DFT results

At the DFT-r2SCAN level, C20 Fe1 Ta1 Ti18 (I4/m, #87) shows a volume of 10.1 Å³ per atom.
At the DFT-r2SCAN level, η-TiNi3 (P63/mmc, #194) shows a bulk modulus of 214 GPa.
At the PBEsol+DMFT at 600 K with a fixed double counting level, C10 Ca2 Mg7 N20 Tc1 (P-3m1, #164) (double counting: fixed, bands: pbesol, kelvin: 600) shows a magnetic ions' share of the states at the poorer edge of the gap by DMFT, taken as 0 if there is no gap or a wide band sets it of 0.00 %.
At the DFT-r2SCAN level, FePd2Au (P4/mmm) shows a volume of 15.1 Å³ per atom.
According to DFT-r2SCAN, As8 Ca4 Fe8 K1 Na2 P4 (P-1, #2) has an energy of formation of -0.64 eV per atom.
According to DFT-r2SCAN, FeTaO4 (iron(III) tantalate) (Pmc21, #26) has a largest atomic moment of 3.46 μB and a magnetisation of 0.00 T. As measured, FeTaO4 (P42/mnm) has an ordered moment of 2.96 μB (for Fe, 77 K).
According to DFT-r2SCAN, Ca2Sc2O5 (Pbam) has an energy of formation of -3.55 eV per atom.
At the DFT-r2SCAN level, LiPaUO6 (C2/m) shows an electronic permittivity by r2SCAN of 5.68.
According to r2SCAN+rVV10, Ti2SiN4 (Pmma) has a density of 4.28 g/cm³, an energy above competing phases of 81 meV/atom, a cohesive energy of 6.38 eV/atom and a states at Fermi level of 0.08 per eV per atom.
At the r2SCAN+rVV10 level, S5 W2 (P3, #143) shows a calculated least direct gap of 1.77 eV.
According to DFT-r2SCAN, the (321) surface of V5Si3 (I4/mcm) has a work function of 4.22 eV.
At the DFT-r2SCAN level, Ca2 Cu2 Te3 (P-3m1, #164) shows an energy of formation of -1.10 eV per atom.